* NiPdSb2(10-12) slab (P-3m1, #164), spin-paired calculation: r2SCAN+rVV10 WF 4.85 eV
* Si2TcTi2(211) slab (P4/mbm, #127): r2SCAN WF 4.38 eV
* Mg17Zn12(110) slab (I-43m, #217): r2SCAN WF 3.70 eV
* BaPdPt2 (P63/mmc), (0001) surface: r2SCAN WF 2.16 eV
* AcCuSb2(100) slab (P4/nmm, #129): r2SCAN+rVV10 WF 3.66 eV
* C4Cs(0001) slab (R-3m, #166): r2SCAN+rVV10 WF 2.36 eV
* Bi2Hf2N(0001) slab (P-3m1, #164): r2SCAN WF 3.81 eV
* AuPd8Zn2(112) slab (C2/m, #12): r2SCAN WF 5.03 eV
* AlLi8(110) slab (I4/mmm, #139): r2SCAN WF 3.11 eV
* BeNi2V(10-10) slab (P63/mmc, #194), spin-paired calculation: PBEsol WF 4.39 eV
* YCo3B2 (P6/mmm), (11-22) surface: r2SCAN WF 3.84 eV
* K2MgSn(0001) slab (P63/mmc, #194): r2SCAN WF 1.48 eV
* B6ErFeHo(041) slab (Pbam, #55), spin-paired calculation: r2SCAN+rVV10 WF 3.87 eV
* L12 Pt3Sn(221) slab: r2SCAN WF 4.89 eV
* NiPtV(110) slab (Imm2, #44), spin-paired calculation: r2SCAN WF 5.06 eV
* CaNi2Zn3(10-10) slab (P6/mmm, #191), another termination, nonmagnetic calculation: r2SCAN WF 2.84 eV
* Al4Co2GaZr(114) slab (I4/mmm, #139): r2SCAN WF 4.47 eV
* Pd5Ge2 (C2/c), (310) surface: r2SCAN WF 4.88 eV
* OSiZr(100) slab (P4/nmm, #129): r2SCAN WF 4.09 eV
* Ba2GaO3ScSn(100) slab (P4/nmm, #129): r2SCAN WF 2.56 eV
* cubic perovskite O3SrTa(100) slab (Pm-3m, #221): r2SCAN WF 2.47 eV
* BLaPd4(10-11) slab (P6/mmm, #191): r2SCAN WF 3.88 eV
* N5Sc4Zr(112) slab (I4/mmm, #139): PBEsol WF 2.61 eV
* HfSi6Ti2(133) slab (Cmcm, #63): r2SCAN WF 4.43 eV